DFT results

crystal, case, method, remark, result
α-cristobalite SiO2(101) with 4.9 single silanols per nm², "reaction O-SiMe3* + Hf(NEtMe)4 → O-Hf(NEtMe)3* + SiMe3(NEtMe) (inhibitor's displacement; following O-H* + SiMe3(NMe2) → O-SiMe3* + HNMe2; the grafted Si is bonded to one O of the surface), 1.63 nm² cell", r2SCAN+rVV10, -, transition-state interatomic distance of the Hf–O bond made in the reaction 2.45 Å; transition-state interatomic distance of the Si–N bond made in the reaction 1.98 Å; d(Si–O) at the TS (bond cleaved) 2.10 Å; d(Hf–N) at the TS (bond cleaved) 2.28 Å; lower limit of the transition-state imaginary frequency 114 1/cm
a-Ta₂O₅ slab with 4.7 surface OH per nm², "reaction Hf(NEtMe)4 → Hf(NEtMe)3* + NEtMe* (Hf(NEtMe)4 = tetrakis(ethylmethylamido)hafnium), 1.27 nm² supercell", r2SCAN+rVV10, one patch of a glass that a learned potential made; other bonds change too; the slab has a lower form, d_TS(Hf–O) of the bond formed in the reaction 2.04 Å; d_TS(N–Ta) of the bond formed in the reaction 2.07 Å; d_TS(Hf–N) of the bond cleaved in the reaction 2.94 Å; TS imaginary frequency (lower bound) 52 1/cm
bare monoclinic HfO2(-111), "reaction HfCl4 → HfCl3* + Cl* (dissociative adsorption), 1.31 nm² cell", r2SCAN+rVV10, -, transition-state interatomic distance of the Hf–O bond made in the reaction 1.94 Å; transition-state interatomic distance of the Cl–Hf bond made in the reaction 3.06 Å; d(Hf–Cl) at the TS (bond cleaved) 2.60 Å; lower limit of the transition-state imaginary frequency 71 1/cm